First-principles data

Crystal; Space group; Case; Method; Remark; Result
adsorbate-free Ru(0001); -; "band of the rock of CH3 bonded to three Ru (the higher in wavenumber of 2 such; one mode per cell) at the reacting site after the step AlMe2(OiPr) → AlMe(OiPr)* + Me*, cell area 1.0 nm²"; r²SCAN+rVV10; "such values missed their lab check in r2SCAN+rVV10; the product may have lower forms"; "ν̃_harm 508 1/cm; ω_harm (D in place of H) 379 1/cm"
amine-functionalized monoclinic HfO2(001) (3.8 bridging NH2 per nm², 3.8 bridging OH per nm²); -; loss peak (mostly the bend of OH bonded to two Hf) in the infrared difference spectrum (after less before, reacting groups only, field normal to the surface, 20 cm-1 line width) of the step N-H* + HfCl4 → N-HfCl3* + HCl, cell area 1.1 nm²; r²SCAN+rVV10; "such values missed their lab check in r2SCAN+rVV10; the product may have lower forms"; ν̃_harm 1212 1/cm
bare Ir(111); -; band of the Ti-N stretch of N bonded to two C and Ti (one mode per cell) at the reacting site after the step Ti(NMe2)4 → Ti(NMe2)3* + NMe2*, 1.0 nm² cell; r²SCAN+rVV10; "such values missed their lab check in r2SCAN+rVV10; the product may have lower forms"; "ν̃_harm 568 1/cm; ω_harm (D in place of H) 516 1/cm"
α-cristobalite SiO2(101) surface with 4.9 single silanol groups per nm²; -; "band of the C-H stretch of CH2 bonded to C and N (the 2nd highest in wavenumber of 3 such; one mode per cell) at the reacting site after the step O-H* + SiMe3(NC4H8) → O-SiMe2(NC4H8)* + CH4, cell area 1.6 nm²"; rev-vdW-DF2; "such values missed their lab check in r2SCAN+rVV10; the product may have lower forms"; ν̃_harm 2991 1/cm
ordered Hf0.5Zr0.5O2; Pc; N-for-O substitution adjacent to a Sc-for-Hf substitution (N(O)–Sc(Hf)), polar orthorhombic phase, Hf and Zr in alternate (001) planes, charge 0, at a 3-fold site of O, C1 symmetry, local vibrational mode: the only one, mainly a stretch of O-N; RPBE at r²SCAN's lattice; "its lab check passed, but had no case like this; may lie within the host's longitudinal optical band"; ν_harm 782 1/cm
ZnTe; F-43m; Al on Zn's site next to P on Te's site, charge 0, C3v symmetry, local vibrational mode: the highest of 6 found about its light atoms, shared by the defect's Al and P; HSE06 at r²SCAN's lattice; "the defect has a further local mode, which wasn't calculated; further local modes may be missing"; harmonic frequency calculated in the 64-atom host supercell with one k-point 426 1/cm
adsorbate-free Mo(110); -; "band of the C-C stretch of C bonded to three C and Mo (mixed with the bend of CH bonded to two C and three Mo; one mode per cell) at the reacting site after the step Pt(MeCp)Me3 → Pt(MeCp)Me2* + Me*, cell area 1.1 nm²"; DFT-PBEsol; "such values missed their lab check in r2SCAN+rVV10; other bonds also changed, which the equation doesn't show; the product may have lower forms"; ν̃_harm 812 1/cm
germanium; -; N–vacancy pair (N(Ge)–V(Ge)), at the measured lattice, charge -3, C3v symmetry, local vibrational mode: the only one, 2-fold degenerate; DFT-r2SCAN; a nearby empty level may soften the modes too much; "ν_harm 543 1/cm; harmonic frequency calculated in the 64-atom host supercell with one k-point 547 1/cm; localised-mode wavenumber in the harmonic approximation for ¹⁵N rather than ¹⁴N on the defect's N site 526 1/cm"
indium phosphide; -; Mg-for-In substitution adjacent to a N-for-P substitution (Mg(In)–N(P)), charge -1, C3v symmetry, local vibrational mode: the 3rd highest of 4, in a phonon gap; PBEsol at r²SCAN's lattice; its lab check passed, but had no case like this; harmonic frequency calculated in the 64-atom host supercell with one k-point 213 1/cm
gallium nitride; -; S-for-N substitution adjacent to a F interstitial defect (S(N)–F(i)), charge 0, Cs symmetry, local vibrational mode: the 6th highest of 7, in a phonon gap; DFT-r2SCAN; its lab check passed, but had no case like this; "ν_harm 378 1/cm; vibrational frequency in the harmonic approximation with one sulfur-32 atom 2.35 Å from the defect's fluorine replaced by sulfur-34 375 1/cm"
adsorbate-free W(110); -; "band of the umbrella of CH3 bonded to C (the higher in wavenumber of 2 such; one mode per cell) at the reacting site after the step Ru(dmbd)(CO)3 → Ru(dmbd)(CO)2* + CO* (dmbd = 2,3-dimethylbutadiene), cell area 1.1 nm²"; rev-vdW-DF2; "such values missed their lab check in r2SCAN+rVV10; the product may have lower forms"; ν̃_harm 1356 1/cm
gallium arsenide; -; Be-for-Ga substitution adjacent to a Te-for-As substitution (Be(Ga)–Te(As)), charge 0, C3v symmetry, local vibrational mode: the 2nd highest of 2; PBEsol at r²SCAN's lattice; -; harmonic frequency calculated in the 64-atom host supercell with one k-point 418 1/cm
a-InGaZnO4 (6.9 OH/nm²); -; loss peak (mostly the O-H stretch of weakly hydrogen-bonded OH bonded to Ga) in the infrared difference spectrum (after less before, reacting groups only, field normal to the surface, 20 cm-1 line width) of the step O-SiH2(NHtBu)* + H2O → O-SiH2(OH)* + tBuNH2 (earlier: SiH2(NHtBu)2 binds at O-H and loses NHtBu as tBuNH2), cell area 1.2 nm²; r²SCAN+rVV10; "such values missed their lab check in r2SCAN+rVV10; one small patch, and a learned potential made the glass; the product may have lower forms"; ν̃_harm 3817 1/cm
(0001)-oriented β-Si3N4 with 6.0 NH2 and 6.0 NH surface species per nm²; -; "band of the symmetric N-H stretch of NH2 bonded to Hf (the higher in wavenumber of 2 such; one mode per cell) at the reacting site before the step N-HfCl(NH2)2* + NH3 → N-Hf(NH2)3* + HCl (earlier: HfCl4 binds at N-H and loses Cl as HCl, then NH3 replaces the grafted group's Cl with NH2, releasing HCl (twice)), cell area 1.5 nm²"; r²SCAN+rVV10; such values missed their lab check in r2SCAN+rVV10; "ν̃_harm 3490 1/cm; anharmonic vibrational frequency in the Morse approximation 3331 1/cm; ω_harm (D in place of H) 2524 1/cm"
AlN(10-10) with OH and H coadsorbed one per site on all first-layer Al and N atoms respectively; -; band of the O-H stretch of weakly hydrogen-bonded OH bonded to Al (one mode per cell) at the reacting site after the step O-H* + HfCl4 → O-HfCl3* + HCl, cell area 0.9 nm²; DFT-PBEsol; the product may have lower forms; ν̃_harm 3699 1/cm
hydroxylated α-Al2O3(0001) surface with 15.3 bridging OH groups per nm²; -; band of the symmetric C-H stretch of CH2 bonded to two C (one mode per cell) at the reacting site after the step O-H* + Ru(EtCp)2 → O-Ru(EtCp)* + EtCpH, cell area 1.4 nm²; DFT-PBEsol; "such values missed their lab check in r2SCAN+rVV10; the product may have lower forms"; ν̃_harm 2916 1/cm
H-terminated 4H-SiC(0001) (one H per surface Si atom); -; band of the bend of SiH bonded to three C (10 modes per cell) at the reacting site before the step Si-H* + Hf(NMe2)4 → Si-Hf(NMe2)3* + HNMe2, cell area 1.0 nm²; DFT-PBEsol; -; intensity-weighted mean harmonic frequency 733 1/cm
h-boron nitride; P6_3/mmc; C-for-B substitution adjacent to a Mg-for-B substitution (C(B)–Mg(B)), at the measured lattice, charge 0, C1 symmetry, local vibrational mode: the only one, mainly a stretch of N-C; DFT-PBEsol; may lie within the host's longitudinal optical band; ν_harm 1584 1/cm
hydroxylated h-La2O3(0001) (10.0 OH nm⁻²); -; band of the Mo-O stretch of O bonded to Mo (one mode per cell) at the reacting site after the step O-H* + MoO2Cl2 → O-MoO2Cl* + HCl, cell area 1.2 nm²; rev-vdW-DF2; "such values missed their lab check in r2SCAN+rVV10; one of several forms of this termination; the product may have lower forms"; ν̃_harm 948 1/cm
cubic Y2O3; Ia-3; N on O's site, charge +4, C1 symmetry, local vibrational mode: the 2nd highest of 3, an asymmetric O-N-O stretch; DFT-r2SCAN; its lab check passed, but had no case like this; "ν_harm 907 1/cm; localised-mode wavenumber in the harmonic approximation for ¹⁵N rather than ¹⁴N on the defect's N site 889 1/cm"
H-terminated Si(100)-(2×1) (one H per dimer atom); -; "band of the bend of CH bonded to two C (mixed with the skeletal bend at C bonded to two C and Si; the 8th highest in wavenumber of 9 such; one mode per cell) at the reacting site after the step Si-H* + SiPh(OMe)3 → Si-SiPh(OMe)2* + MeOH, cell area 1.2 nm²"; DFT-PBEsol; the product may have lower forms; ν̃_harm 728 1/cm
2H-molybdenum disulfide; P6_3/mmc; Se-for-S substitution adjacent to a H interstitial defect (Se(S)–H(i)), 2H polytype, at the measured lattice, charge +1, C3v symmetry, local vibrational mode: the highest of 2, mainly a stretch of S-H; DFT-r2SCAN; -; "ν_harm 2459 1/cm; harmonic vibrational frequency of the deuterated defect (H → D) 1766 1/cm; vibrational frequency in the harmonic approximation with one sulfur-32 atom 1.36 Å from the defect's hydrogen replaced by sulfur-34 2457 1/cm"
adsorbate-free Pt(111); -; band of the Mo-O stretch of O bonded to Mo (one mode per cell) at the reacting site after the step MoO2Cl2 → MoO2Cl* + Cl*, cell area 1.1 nm²; DFT-PBEsol; "such values missed their lab check in r2SCAN+rVV10; the product may have lower forms"; ν̃_harm 982 1/cm
adsorbate-free Rh(111); -; "band of the antisymmetric C-H stretch of CH2 bonded to C and Zn (mixed with the antisymmetric C-H stretch of CH3 bonded to C; one mode per cell) at the reacting site after the step ZnEt2 → ZnEt* + Et*, cell area 1.0 nm²"; r²SCAN+rVV10; "such values missed their lab check in r2SCAN+rVV10; the product may have lower forms"; "ν̃_harm 3074 1/cm; anharmonic vibrational frequency in the Morse approximation 2943 1/cm; ω_harm (D in place of H) 2276 1/cm"